At the PBEsol+D3(BJ) level, sodium carbonate [C2/m] (biaxially strained by -0.75% in the (001) plane) shows a strain energy E_s of 0.490 meV per atom and an average in-plane stress (tensile positive) of -0.955 GPa.

According to PBE, Li3In [Fm-3m] has a ρ_calc of 3.069 g/cc, an average nearest-neighbor distance of 2.878 Å, a unit-cell edge length a of 6.646 Å and a mean In-site bond distance (CN = 8) of 2.878 Å.

At the PBE level, ordered Si1.5Ge1.5N4 [Pm] (biaxially strained by +2.4% in the (001) plane) shows an average volume per atom of 12.0 Å^3/atom.

At the r²SCAN level, ordered Ta0.5Nb0.5WO4 [Pm] (+3% strain along the [001] axis, no transverse cell relaxation) (remark: doubtful) shows a strain energy E_s of 12.98 meV per atom.

At the PBEsol level, low quartz (silica) (biaxially strained by +2% in the (0001) plane) shows a low-frequency dielectric constant of 4.6. Experiment gives unstrained SiO2 (quartz, P3121) a static permittivity of 4.68 (single crystal).

At the PBE+U level, As3CoNaO9 [Cc] shows an average volume per atom of 15.2 Å^3/atom.

At the AM05 level, MgMnTe2 [Cm] (remark: doubtful: it includes the strain energy of another functional's geometry) shows a heat of formation of -0.31 eV per atom.

At the AM05 level, CuO4ScSi [I2_12_12_1] (at 3 GPa) shows an average volume per atom of 11.1 Å^3/atom.